When HfZrIn₂N₄ in Imma, No. 74 is calculated with BEEF-vdW (remark: doubtful: it includes the strain energy of another functional's geometry), the E_mix (ref. HfInN₂ and ZrInN₂, both P4/nmm) is -1.781 meV/atom.